DFT results

We ran DFT-r2SCAN on substitutional Ta in Si (silicon) and found that its distance from the Ta atom to its nearest neighbour, Si (charge +1) is 2.45 Å, its displacement of the Ta atom from the lattice site (charge +1) is 0.83 Å, its distance from the Ta atom to its nearest neighbour, Si (charge 0) is 2.47 Å and its displacement of the Ta atom from the lattice site (charge 0) is 0.17 Å.
We ran DFT-r2SCAN on a substitutional Ta impurity at the Si site in zinc-blende GeSi (remark: this charge state isn't settled) and found that its distance from the Ta atom to its nearest neighbour, Si (charge +1) is 2.55 Å and its displacement of the Ta atom from the lattice site (charge +1) is 2.15 Å.